crystal; system; theory; remark; thermodynamic threshold energy at 0 K [eV]
the gas-phase ion-pair formation e⁻ + WO2H(OiPr) → WO2(OiPr)⁺ + H⁻ + e⁻; -; ωB97M-V//ωB97X-D3(BJ); not checked against measurements; 11.33
electron ionization of gaseous C3H6 with neutral loss of C2H3 to leave CH3⁺ and 2 free electrons; parent molecule: propene; ωB97M-V//ωB97X-D3(BJ); -; 14.07
the gas-phase dissociative ionization e⁻ + AgH → Ag⁺ + H + 2 e⁻; -; ωB97M-V//ωB97X-D3(BJ); not checked against measurements; 9.64
gas-phase dissociative ionization e⁻ + C2HF3 → CHF=CF + F⁺ + 2 e⁻; parent molecule: trifluoroethylene; r2SCAN-D4//ωB97X-D3(BJ); -; 22.87
gas-phase EI fragmentation pathway Ru(CO)4(PH3) + e⁻ → [Ru(CO)4]⁺ + PH3 + 2e⁻; -; PBE0-D3(BJ)//ωB97X-D3(BJ); not checked against measurements; 8.77
gas-phase dissociative electron attachment e⁻ + RhCp(C2H4) → Rh(C2H4) + Cp⁻; -; ωB97M-V//ωB97X-D3(BJ); not checked against measurements; 1.34
gas-phase EI fragmentation AlH2(CF3) + e⁻ → [AlH(CF3)]⁺ (rearrangement ion) + H + 2e⁻; -; ωB97M-V//ωB97X-D3(BJ); not checked against measurements; 9.67
gas-phase dissociative ionization e⁻ + AsH2(SMe) → AsH2 + SMe⁺ + 2 e⁻; -; CCSD(T)//ωB97X-D3(BJ); not checked against measurements; 11.63
gas-phase dissociative electron attachment e⁻ + Mg(NH2)(NEtMe) → Mg(NEtMe)⁻ + NH2; -; CCSD(T)//ωB97X-D3(BJ); not checked against measurements; 2.48
AlBr2 + Br⁺ + 2e⁻ channel in the electron ionization of gas-phase AlBr3; -; ωB97M-V//ωB97X-D3(BJ); not checked against measurements; 15.88
dissociative electron capture by gaseous GeF(NH2)3 to give Ge(NH2)3 + F⁻; -; PBE0-D3(BJ)//ωB97X-D3(BJ); not checked against measurements; 2.21
gas-phase dissociative ionization e⁻ + BMe2(NH3) → BMe(NH3)⁺ + CH3 + 2 e⁻; -; PBE0-D3(BJ)//ωB97X-D3(BJ); not checked against measurements; 9.49